GeSi2(11-20) surface (space group P3m1, trigonal), 3.9-Å-thick slab passivated with hydrogen by PBEsol → surface energy γ relative to the bulk crystal and gas-phase H2 0.213 J/m^2
SnSi3(100) surface (space group Pmn21, orthorhombic), 6.0-Å-thick slab passivated with hydrogen by rVV10 (remark: doubtful: it includes the strain energy of another functional's geometry) → surface energy γ relative to the bulk crystal and gas-phase H2 0.298 J/m^2
beta-silicon carbide(110) surface, 9.2-Å-thick slab passivated with hydrogen by PBEsol → surface energy γ relative to the bulk crystal and gas-phase H2 -0.043 J/m^2
SiGe(11-20) surface (space group R-3m, rhombohedral), 4.0-Å-thick slab passivated with hydrogen by LDA (remark: doubtful: it includes the strain energy of another functional's geometry) → surface energy γ relative to the bulk crystal and gas-phase H2 0.096 J/m^2
SnGe(001) surface (space group Pmma, orthorhombic), 18.5-Å-thick slab passivated with hydrogen by LDA → surface energy γ relative to the bulk crystal and gas-phase H2 0.528 J/m^2
α-germanium(001) surface, 13.0-Å-thick slab passivated with hydrogen by PBE → surface energy γ relative to the bulk crystal and gas-phase H2 0.609 J/m^2
bct carbon(101) surface (space group I4/mmm, tetragonal), 8.6-Å-thick slab passivated with hydrogen by LDA → surface energy γ relative to the bulk crystal and gas-phase H2 -0.732 J/m^2
diamond cubic Si (space group Fd-3m), (111) surface, 9.5 Å film, hydrogen-capped by RPBE → surface energy γ relative to the bulk crystal and gas-phase H2 0.024 J/m^2
Sn2GeSi(11-20) surface (space group R3m, rhombohedral), 6.4-Å-thick slab passivated with hydrogen by MACE-MPA-0 (machine-learned potential) → surface energy γ relative to the bulk crystal and gas-phase H2 0.302 J/m^2
Si5C (space group I-4m2), (100) surface, 7.1 Å film, hydrogen-capped by PET-OMAD-S (machine-learned potential) → surface energy γ relative to the bulk crystal and gas-phase H2 -0.276 J/m^2
Ge3Si(100) surface (space group P-4m2, tetragonal), 13.9-Å-thick slab passivated with hydrogen by PBEsol → surface energy γ relative to the bulk crystal and gas-phase H2 0.317 J/m^2
hexagonal diamond tin(10-11) surface, 8.8-Å-thick slab passivated with hydrogen by PBEsol → surface energy γ relative to the bulk crystal and gas-phase H2 0.508 J/m^2
SnSiGe2(110) surface (space group I-42d, tetragonal), 4.2-Å-thick slab passivated with hydrogen by r2SCAN → surface energy γ relative to the bulk crystal and gas-phase H2 0.318 J/m^2
Ge5Si(010) surface (space group Imm2, orthorhombic), 18.2-Å-thick slab passivated with hydrogen by r2SCAN (remark: doubtful: it includes the strain energy of another functional's geometry) → surface energy γ relative to the bulk crystal and gas-phase H2 0.357 J/m^2
Si3GeSn2(11-20) surface (space group P3m1, trigonal), 4.1-Å-thick slab passivated with hydrogen by SevenNet-0 (machine-learned potential) → surface energy γ relative to the bulk crystal and gas-phase H2 0.116 J/m^2
GeSi3 (space group Pmn21), (110) surface, 10.4 Å film, hydrogen-capped by PET-OMAD-S (machine-learned potential) → surface energy γ relative to the bulk crystal and gas-phase H2 0.254 J/m^2
SnGe3 (space group R3m), (11-20) surface, 8.3 Å film, hydrogen-capped by LDA (remark: doubtful: it includes the strain energy of another functional's geometry) → surface energy γ relative to the bulk crystal and gas-phase H2 0.198 J/m^2